When monoclinic Cl8Ga3Tl in C2/m, monoclinic is calculated with r2SCAN+rVV10, the Ga–Cl nearest-neighbor distance is 2.17 Å and the Tl–Cl nearest-neighbor distance is 3.22 Å. When rhombohedral NOTi3 in R3c, rhombohedral is calculated with r2SCAN, the Im ε_inter at ħω = 0.5 eV is 24, the Im ε_inter at ħω = 0.75 eV is 33, the Im ε_inter at ħω = 1 eV is 41, the Im ε_inter at ħω = 1.25 eV is 34, the Im ε_inter at ħω = 1.5 eV is 26 and the Im ε_inter at ħω = 2 eV is 18. We ran r2SCAN on cubic AlMnNiRu in F-43m, cubic and found that its real part ε1 of the complex permittivity for 633 nm light is 1.4 and its imaginary part of the dielectric function at 633 nm is 31. We ran r2SCAN on hexagonal Mg3Rh2Sc3 in P-62m, hexagonal and found that its formation energy from the elements is -0.5 eV/atom. When Gd2YNiPt2Sn3 in Amm2 is calculated with r2SCAN, the Gd-site Vzz is 8.50 ×10²¹ V/m², the EFG asymmetry parameter η at the Gd site is 0.34, the abs(CQ) for Gd is 261 MHz, the highest ν_NQR(Gd) is 133 MHz, the Y-site Vzz is 4.23 ×10²¹ V/m² and the EFG asymmetry parameter η at the Y site is 0.48. When Ba4AgF10 in R-3m is calculated with HSE06, the size of the largest magnetic moment inside any silver atomic sphere is 0.64 μB. When CsRbSeF6 in P3m1 is calculated with r2SCAN, the V/N is 18 A^3/atom. We ran r2SCAN on cubic CrCu3Se4 in P-43m, cubic (remark: metallic, and in good metals electrons carry most of the heat) and found that its K/μ is 2.02, its longitudinal elastic wave velocity (vl) is 3.41 km s⁻¹, its transverse sound velocity is 1.86 km s⁻¹, its mean sound velocity vm is 2.08 km s⁻¹, its T_Debye is 221 K and its minimum lattice thermal conductivity is 0.51 W/(m K). We ran r2SCAN on Y2W2O9 in P21/c and found that its V/N is 12 A^3/atom. We ran r2SCAN on monoclinic Ca2GeNi2 in C2/c, monoclinic and found that its average QTAIM atomic volume of Ca is 14.1 Å³, its average QTAIM atomic volume of Ni is 20.5 Å³ and its average QTAIM atomic volume of Ge is 25.0 Å³. We ran r2SCAN on tetragonal AgAuSc2 in P4/mmm, tetragonal and found that its Sc–Au nearest-neighbor distance is 2.93 Å and its Sc–Ag nearest-neighbor distance is 2.96 Å. We ran r2SCAN on monoclinic Fe2Hf3Zr2 in C2/m, monoclinic and found that its relative change in magnetic moment per unit volumetric strain, (dM/M)/(dV/V) is 3.63 and its bulk modulus of elasticity is 110 GPa. When Sc2PtGa3 in Pmm2 is calculated with r2SCAN, the formation energy from the elements is -0.9 eV/atom. We ran r2SCAN on Fe2RuZnN in P4/mmm and found that its theoretical band gap is 0.0 eV. We ran r2SCAN on cubic BBi2Sc6 in Fm-3m, cubic and found that its λ_dip (reflectance) is 480 nm and its R_min at the reflectivity dip is 40 %. We ran r2SCAN on tetragonal Al2CoMn in P4/mmm, tetragonal (remark: metallic, and in good metals electrons carry most of the heat) and found that its PBEsol Wiedemann-Franz electronic thermal conductivity κel at 300 K is 74 W/(m K), its K/μ is 1.31, its longitudinal elastic wave velocity (vl) is 6.84 km s⁻¹, its transverse sound velocity is 4.20 km s⁻¹, its mean sound velocity vm is 4.64 km s⁻¹, its T_Debye is 595 K and its minimum lattice thermal conductivity is 1.6 W/(m K).